Simulation summary

1. amorphous ternary oxide containing indium and gallium in a mole ratio of 1 to 1, O atom (bonded to 2 In and 1 Ga at 1.84 to 2.18 Å) (the higher in coupling of 2 such), defect-free, quenched sample 3: DFT-r2SCAN (remark: such values missed their lab check; a learned potential made the glass; the sign means little, as η is near 1) quadrupole coupling C_Q of ¹⁷O 4.66 MHz, field-gradient asymmetry η 0.91
2. non-crystalline InGaZnO4 formed by cooling at 270 kelvin per picosecond, O atom (bonded to 2 In and 1 Ga; 3.09 Å from the defect) at an O vacancy (charge 0; the missing O was bonded to 1 In and 2 Ga; nearest metals Ga at 1.4 Å, Ga at 1.5 Å, In at 2.3 Å, In at 3.3 Å and In at 3.7 Å): DFT-r2SCAN (remark: such values missed their lab check; a learned potential made the glass; includes a lasting rearrangement of the glass) quadrupole coupling C_Q of ¹⁷O 5.30 MHz, field-gradient asymmetry η 0.21